First-principles data

We ran r²SCAN on HfZnN2 [Pna2_1, orthorhombic] and found that its crystallographic density Dx is 8.42 g/cm³, its energy above the convex hull of competing phases is 66 meV per atom and its cohesive energy Ec is 5.48 eV/atom.